Computed values

[r²SCAN molecular dynamics] bare Ir(111), recoil ejection of Ir from the surface, kick along the outward normal to the Ir atom, which has 9 Ir-Ir bonds to the surface and is outermost, 0.76 nm² cell at 0 K, one trajectory after a recoil of 9.783 eV: Ir height change z(16.89 fs) − z(0) = 0.52 Å, Ir height change z(35.63 fs) − z(0) = 1.06 Å, Ir height change z(52.81 fs) − z(0) = 1.50 Å, Ir height change z(76.56 fs) − z(0) = 2.03 Å, Ir height change z(106.38 fs) − z(0) = 2.56 Å, Ir height change z(142.19 fs) − z(0) = 3.04 Å